Computed values

Within DFT (r2SCAN), the BaSn₂Te₃(010) surface (space group P1̄) (7.0 Å film) (remark: doubtful: it includes the strain energy of another functional's geometry) is found to have a surface energy of 0.39 J/m². Within DFT-PBEsol, the Rh₃CuZn₂(010) surface (space group Cmmm) (6.3 Å film) is found to have a surface energy of 2.01 J/m².